MnFe3 (space group P4/mmm) (+1% biaxial strain in the (100) plane) was studied in GGA-PBEsol, where its volume equals 11 Å³/atom.